First-principles data

A Ga atom (bonded to 4 O; 2.74 Å from the defect) at an O vacancy holding one H (charge +1; as H on metal; the missing O was bonded to 2 In and 2 Zn; nearest metals Zn at 1.8 Å, Zn at 1.8 Å, In at 2.6 Å, In at 2.7 Å and Ga at 2.8 Å) in InGaZnO4 (amorphous, quench rate = 270 K/ps) was studied in DFT-r2SCAN (remark: not checked against measurements; a learned potential made the glass; without the cell's charged background, about 0.2 eV higher per unit of positive charge; with the core hole its sign may differ), where its Ga 1s XPS binding energy shift (initial-state approximation) referenced to the mean of all Ga sites in the defect-free film equals 0.00 eV and its Ga 1s BE shift (initial state only, same atom, defective minus pristine) equals 0.01 eV.